Calculated properties

## trigonal Ba2SrAs2 (barium strontium arsenide) (P-3m1, no. 164), (0001) in-plane biaxial strain of -0.75%
HSE06 results
calculated electronic band gap: 1.02 eV

## Y2TeS (P63/mmc)
LAK results
atomic volume: 25.9 Å³ per atom